At the rev-vdW-DF2 level, a (11$\bar{2}$0)-oriented surface of Si$_{2}$CGe in P3m1, trigonal (5.2 Å film) (remark: doubtful: it includes the strain energy of another functional's geometry) shows a surface formation energy of 1.23 J m-2. According to r2SCAN, the (110) surface of zinc-blende CdSe in F-43m (4.3 Å film) has a surface formation energy of 0.31 J m-2. According to r2SCAN, the (100) surface of matlockite-type BaFCl in P4/nmm (6.5 Å film) has a surface formation energy of 0.53 J m-2. According to PET-OMat-S (machine-learned potential), the (001) surface of CsI in Fm-3m (15.3 Å film) has a surface formation energy of 0.06 J m-2. According to PBEsol, a (100)-oriented surface of Zr$_{5}$C$_{2}$N$_{3}$ in C2/m, monoclinic (3.6 Å film) has a surface formation energy of 2.11 J m-2. According to PBE, the (11-20) surface of NiPd in R-3m (6.6 Å film) has a surface formation energy of 1.84 J m-2. At the PBE level, a (11$\bar{2}$0)-oriented surface of Al$_{2}$PSb in R3m, rhombohedral (14.4 Å film) (remark: doubtful: it includes the strain energy of another functional's geometry) shows a surface formation energy of 0.56 J m-2. According to MACE-MPA-0 (machine-learned potential), the (11-20) surface of HfMoC in P3m1 (7.8 Å film) has a surface formation energy of 2.50 J m-2. According to r2SCAN, a (110)-oriented surface of rock-salt MgO (22.3 Å film) has a surface formation energy of 2.48 J m-2. When MgO (Fm-3m) is measured, the mean surface energy is 1.2 J/m² (approximate). According to PET-MAD-S 1.6 (machine-learned potential), the (11-20) surface of MgGeN2 in P3m1 (8.0 Å film) has a surface formation energy of 1.30 J m-2. According to PBE, the (010) surface of RuNiSi2 in Pmn21 (5.5 Å film) has a surface formation energy of 2.63 J m-2. At the rev-vdW-DF2 level, a (100)-oriented surface of bct In (6.7 Å film) shows a surface formation energy of 0.50 J m-2. Experiment gives In (I4/mmm) a mean surface energy of 0.63 J/m² (generally measured just below melting point). At the PBE+D3 level, a (11$\bar{2}$0)-oriented surface of AlInCdO$_{4}$ in R3m, rhombohedral (5.0 Å film) (remark: doubtful: it includes the strain energy of another functional's geometry) shows a surface formation energy of 1.16 J m-2. At the PBE level, a (100)-oriented surface of MnP-type WP in Pnma, orthorhombic (5.8 Å film) shows a surface formation energy of 2.19 J m-2. At the PBEsol level, a (010)-oriented surface of AlGa$_{2}$N$_{3}$ in Imm2, orthorhombic (4.7 Å film) shows a surface formation energy of 2.05 J m-2. At the r²SCAN+D4 level, a (100)-oriented surface of cotunnite-type CaH$_{2}$ in Pnma, orthorhombic (14.8 Å film) shows a surface formation energy of 0.69 J m-2.